Compound & Symmetry & Functional & Result & measured \\
\hline
yttrium nickel borocarbide & #139 & DFT (PBEsol) & calculated bandgap 0.00 eV & band gap 0 eV (a metal, no gap) \\
Nb2Rh & Fmmm & HSE06 hybrid DFT & polycrystalline transverse sound velocity 2.187 km/s; θ$_D$ from the mean sound velocity 290.5 K & - \\